crystal; system; functional; remark; WF after adsorption [eV]
bare Pt(111) surface; reacted Mo(CO)6 (split into C5MoO5 (on Pt) and CO (on Pt)), coverage 0.94 per nm²; r2SCAN on r2SCAN+rVV10 geometries; other products may be lower; 5.85
bare W(110); intact adsorbed RuCpEt(CO)2, coverage 0.88 per nm²; r2SCAN on r2SCAN+rVV10 geometries; -; 3.84
TiN(111), with a full layer of NH in the places of the next N; adsorbed product of the step N-Ti(NEtMe)3* + NH3 → N-Ti(NH2)(NEtMe)2* + HNEtMe (earlier: Ti(NEtMe)4 binds at N-H and loses NEtMe as HNEtMe), coverage 1.08 per nm²; r2SCAN on r2SCAN+rVV10 geometries; "an idealized termination; the product may have lower forms"; 3.13